DFT results

We ran PBE0-D3(BJ)//ωB97X-D3(BJ) on the gas-phase electron-impact dissociative ionization PbBr + e⁻ → Br⁺ + Pb + 2e⁻ (remark: not checked against measurements; an atom's spin-orbit lowering may be too small) and found that its thermochemical threshold energy at 0 K is 14.63 eV.
We ran RPBE//rev-vdW-DF2 on the surface reaction AlHBr₂_ads → AlHBr_ads + Br_ads on single-crystal Mo(110) (remark: the saddle is mainly another motion than the bond's breaking) and found that its activation barrier from the adsorbed reactant is 0.08 eV and its energy of the transition state relative to the gas-phase reactant is -1.88 eV.
We ran rev-vdW-DF2 on the elementary step CH₃C(CH₃)C(CH₃)CH₃* + * → CH₃C(CH₂)C(CH₃)CH₃* + H* on RuAl(100) with Al termination (remark: not checked against measurements) and found that its reaction energy (each species adsorbed separately) is -0.35 eV.
We ran HSE06 on Mg at an interstitial site in Ge-I and found that its distance from the Mg atom to its nearest neighbour, Ge (charge +2) is 2.59 Å and its distance from the Mg atom to its nearest neighbour, Ge (charge +1) is 2.61 Å.
We ran PBEsol ΔSCF on r2SCAN+rVV10 geometries on a C atom (in C6H10; bonded to 2 C, and to Si of the surface) of reacted 3-hexyne (inserted into a surface Si-N bond) on amorphous Si3N4 with 4.3 NH2 and 4.3 NH per nm² (coverage 0.86 per nm²) (remark: its lab check passed, but had no case like this; one small patch, and a learned potential made the glass; the surface is metastable, as it has a lower form; other products may be lower) and found that its core-level C 1s binding energy (from the vacuum level of the adsorbate-free surface, calibrated to one measured line) is 287.15 eV.
We ran r2SCAN + harmonic transition-state theory on a Si dangling bond (backed by three Si) near the interface of Si2N2O on Si(001) (1.0 Å into the Si from interface 2, total charge -1, reaction: Si-H + H in a bond of the channel → bare Si + H2) (remark: one path at one site in one model; the bonds that change differ from those named; the products have a lower arrangement; only H's modes are counted, with one too many at the saddle; no tunnelling; the same calculation in HSE06 missed its lab check) and found that its kinetic isotope effect on the reverse rate, hydrogen over deuterium (at 125 °C) is 1.7 and its kinetic isotope effect on the reverse rate, hydrogen over deuterium (at 400 °C) is 1.5.
When an F atom (in F5W; bonded to W; F-W 1.86 Å; one of 2 alike) of reacted WF6 (split into F5W (on Hf and O) and F (on Hf)) on bare monoclinic-phase HfO₂ (1̄11) substrate (adsorbed at an areal density of 0.76/nm²) is calculated with PBEsol ΔSCF on r2SCAN+rVV10 geometries (remark: its lab check passed, but had no case like this; other products may be lower), the core-level F 1s binding energy (from the vacuum level of the adsorbate-free surface, calibrated to one measured line) is 689.65 eV.
We ran PBEsol on HSE06 geometries on Al on Ga's site next to a vacancy of Ga in wurtzite GaN (space group P63mc) (charge 0, spin 3/2, about Cs symmetry, nucleus: Ga with 4 N at 1.91 to 1.96 Å, 3.83 Å from the atom with the most spin, mean of 2 alike) and found that its net spin on the atom (in its Voronoi cell) is 0.000 electrons.